{"compound": "BiSbSTe2", "space_group": "Pm", "system": "(010) surface, 6.3 Å film", "method": "PBEsol", "average nearest-neighbor distance [Å]": 2.723, "extent of the slab's atomic coordinates along the surface normal [Å]": 4.230, "shortest nearest-neighbor distance [Å]": 2.390}
{"compound": "layered hexagonal aluminium nitride(10-10) surface", "system": "5.7 Å thick", "method": "PBE", "average nearest-neighbor distance [Å]": 1.883, "extent of the slab's atomic coordinates along the surface normal [Å]": 3.901, "shortest nearest-neighbor distance [Å]": 1.870}
{"compound": "TaWN2", "space_group": "P-6m2", "system": "(11-20) surface, 8.7 Å film", "method": "PBE", "average nearest-neighbor distance [Å]": 2.130, "extent of the slab's atomic coordinates along the surface normal [Å]": 7.189, "shortest nearest-neighbor distance [Å]": 2.042}
{"compound": "BaSeO4", "space_group": "Pnma", "system": "(100) surface, 9.2 Å film", "method": "PBE", "average nearest-neighbor distance [Å]": 1.835, "extent of the slab's atomic coordinates along the surface normal [Å]": 7.346, "shortest nearest-neighbor distance [Å]": 1.642}
{"compound": "C16 Al2Cu(101) surface", "system": "5.6 Å thick", "method": "PBEsol", "average nearest-neighbor distance [Å]": 2.471, "extent of the slab's atomic coordinates along the surface normal [Å]": 4.206, "shortest nearest-neighbor distance [Å]": 2.417}
{"compound": "InGaAlSb3(100) surface", "space_group": "Imm2", "system": "6.6 Å thick", "method": "PBEsol", "average nearest-neighbor distance [Å]": 2.697, "extent of the slab's atomic coordinates along the surface normal [Å]": 5.110, "shortest nearest-neighbor distance [Å]": 2.652}
{"compound": "ordered Ta2Se0.5S0.5", "space_group": "P4mm", "system": "two-dimensional crystal, 2-layer stack", "method": "PBE+D3(BJ)", "average nearest-neighbor distance [Å]": 2.650, "out-of-plane distance between the outermost atoms [Å]": 16.40, "mean layer spacing [Å]": 9.289}
{"compound": "PtCoOSe(11-20) surface", "space_group": "R3m", "system": "9.2 Å thick", "method": "PBEsol", "average nearest-neighbor distance [Å]": 2.001, "extent of the slab's atomic coordinates along the surface normal [Å]": 8.291, "shortest nearest-neighbor distance [Å]": 1.782}
{"compound": "NbReSi4(100) surface", "space_group": "C2/m", "system": "15.8 Å thick", "method": "PBE", "average nearest-neighbor distance [Å]": 2.547, "extent of the slab's atomic coordinates along the surface normal [Å]": 14.80, "shortest nearest-neighbor distance [Å]": 2.406}
{"compound": "CSi2", "space_group": "P3m1", "system": "(11-20) surface, 4.8 Å film", "method": "PBEsol", "average nearest-neighbor distance [Å]": 1.930, "extent of the slab's atomic coordinates along the surface normal [Å]": 4.464, "shortest nearest-neighbor distance [Å]": 1.795}
{"compound": "AlWCN(11-20) surface", "space_group": "P3m1", "system": "4.7 Å thick", "method": "PBE", "average nearest-neighbor distance [Å]": 1.905, "extent of the slab's atomic coordinates along the surface normal [Å]": 3.369, "shortest nearest-neighbor distance [Å]": 1.844}
{"compound": "Pd2BiSb", "space_group": "P-6m2", "system": "(11-20) surface, 6.3 Å film", "method": "PBE", "average nearest-neighbor distance [Å]": 2.705, "extent of the slab's atomic coordinates along the surface normal [Å]": 4.330, "shortest nearest-neighbor distance [Å]": 2.641}